| formula | method | remark | shortest bond from adsorbate Ni to surface Si [Å] | shortest bond from adsorbate Ni to surface Ni [Å] | shortest bond from adsorbate C to surface Ni [Å] | shortest bond from adsorbate C to surface Si [Å] | longest Ni-C bond length within the adsorbate [Å] | longest C-C bond length within the adsorbate [Å] |
|---|---|---|---|---|---|---|---|---|
| Ni(cyclo[CCHCHCHCH])Cp adsorbed on Ni/Si-terminated NiSi(010) (axes b < a < c) | rev-vdW-DF2 | an adsorbate's ring lies on the surface, and has nearly left its metal | 2.20 | 2.50 | 2.11 | 1.94 | 2.06 | 1.55 |